Simulation summary

| compound | case | method | remark | result |
|---|---|---|---|---|
| the gas-phase reaction CuCl(PEt3) → CuCl + PEt3 | - | CCSD(T)//PBE0-D3(BJ) | - | BDE_298 245.8 kJ/mol |
| the gas-phase reaction Mg(acac)2(NCMe) → Mg(acac)2 + MeCN | NCMe: acetonitrile, acac: acetylacetonato | CCSD(T)//PBE0-D3(BJ) | not checked against measurements | BDE_298 28.2 kJ/mol |
| gas-phase reaction ZnMe(OSiMe3) → ZnMe + OSiMe3 | - | ωB97M-V//PBE0-D3(BJ) | not checked against measurements; unsure, as CCSD(T) disagrees | BDE_298 445.3 kJ/mol; Gibbs energy change on reaction at 298 K and 1 bar 402 kJ/mol; Gibbs energy change on reaction at 500 K and 1 bar 370 kJ/mol; Gibbs energy change on reaction at 700 K and 1 bar 338 kJ/mol |
| gas-phase reaction ScCl2(NEtMe) → ScCl2 + NEtMe | - | PBE0-D3(BJ) | not checked against measurements | BDE_298 360.0 kJ/mol; molar reaction entropy Δ_rS_m at 298 K and 1 bar 176 J/(mol K) |
| gas-phase reaction ZnMeEt → ZnMe + Et | - | CCSD(T)//PBE0-D3(BJ) | the same calculation in ωB97M-V missed its lab check | BDE_298 296.3 kJ/mol |
| gas-phase reaction Sr(EtCp)2 → Sr(EtCp) + EtCp | - | CCSD(T)//PBE0-D3(BJ) | not checked against measurements | BDE_298 377.2 kJ/mol |
| gas-phase reaction HfF2 → HfF + F | - | ωB97M-V//PBE0-D3(BJ) | not checked against measurements; spin-orbit coupling is treated only roughly | BDE_298 650.7 kJ/mol; Gibbs energy change on reaction at 298 K and 1 bar 616 kJ/mol; Gibbs energy change on reaction at 500 K and 1 bar 592 kJ/mol; Gibbs energy change on reaction at 700 K and 1 bar 567 kJ/mol |
| gas-phase reaction AsI2 → AsI + I | - | PBE0-D3(BJ) | - | BDE_298 199.9 kJ/mol; molar reaction entropy Δ_rS_m at 298 K and 1 bar 110 J/(mol K) |
| gas-phase reaction Fe(iPrCp)2 → Fe(iPrCp) + iPrCp | - | ωB97M(2)//PBE0-D3(BJ) | not checked against measurements; far from the other functionals; a ground state's spin is unsure | BDE_298 629.9 kJ/mol |
| gas-phase reaction GeMe3 → GeMe2 + Me | - | ωB97M(2)//PBE0-D3(BJ) | a structure keeps a stray imaginary mode | BDE_298 208.2 kJ/mol |
| gas-phase reaction Hf(SiMe3)4 → Hf(SiMe3)3 + SiMe3 | - | ωB97M-V//PBE0-D3(BJ) | not checked against measurements | BDE_298 261.9 kJ/mol; Gibbs energy change on reaction at 298 K and 1 bar 206 kJ/mol; Gibbs energy change on reaction at 500 K and 1 bar 163 kJ/mol; Gibbs energy change on reaction at 700 K and 1 bar 122 kJ/mol |
| the gas-phase reaction SiCl3(acac) → SiCl3 + acac | acac: acetylacetonato | CCSD(T)//PBE0-D3(BJ) | not checked against measurements | BDE_298 402.9 kJ/mol |
| the gas-phase reaction MoCl5(CO) → MoCl5 + CO | - | CCSD(T)//PBE0-D3(BJ) | - | BDE_298 28.0 kJ/mol |
| the gas-phase reaction Zn(NEtMe)2 → Zn(NEtMe) + NEtMe | - | PBE0-D3(BJ) | not checked against measurements | BDE_298 280.1 kJ/mol; molar reaction entropy Δ_rS_m at 298 K and 1 bar 196 J/(mol K) |
| gas-phase reaction YCl3(NH3) → YCl3 + NH3 | - | ωB97M(2)//PBE0-D3(BJ) | not checked against measurements | BDE_298 144.5 kJ/mol |
| gas-phase reaction LaCp2Br → LaCp2 + Br | - | r2SCAN-D4//PBE0-D3(BJ) | not checked against measurements | BDE_298 459.3 kJ/mol |